monoclinic gallia, P_O, O site surrounded by 3 Ga atoms averaging 1.91 Å away, m_tot(q = 0) = 1 μB, m_tot(q = -1) = 0 μB
functional: HISS
remark: one charge is never the lowest (negative U); such barriers missed their lab check, and real ones can be far lower
Eb,n (classical, CC diagram, q = 0 before capture): 0.10 eV
Marcus barrier for conduction-band electron capture by the 0 charge state: 0.09 eV

a single Ag adatom on Hf(0001)
functional: transition-state theory on RPBE with PBEsol's prefactor
remark: the same calculation in r2SCAN+rVV10 missed its lab check on barriers; the slab's magnetism may be an artefact; only a scale, as the barrier is under 3 kT
jump rate per path along the easiest diffusion direction at 250 °C: 1.3e+11 s⁻¹
jump rate per path along the easiest diffusion direction at 400 °C: 2.2e+11 s⁻¹

thermal ALD Rh on Rh(100), pulse sequence [RhCl(CO)2]2 → SiH4, doses: 10 Pa for 2 s then 100 Pa for 10 s, with 5 s purges
functional: a mean-field microkinetic model on rev-vdW-DF2 (worse than guessing on published processes)
remark: this model missed its lab check; the model has no sink for the precursor's carbon, so any that stays limits growth; some by-products' volatility is assumed; by-products leave only because the model's crowding weakens their binding; unlimited, CVD-like growth from an endless supply of gas
net Rh loading per cycle at T = 300 °C: 120 atoms/nm²
net Rh loading per cycle at T = 400 °C: 2600 atoms/nm²

amorphous In-Ga-O with In:Ga = 3:1, In atom (bonded to 5 O at 2.08 to 2.28 Å), quenched structure 5, no defects
functional: LAK on r2SCAN geometries
remark: such values missed their lab check, which had only other elements; a learned potential made the glass
¹¹⁵In quadrupolar coupling constant C_Q: 139 MHz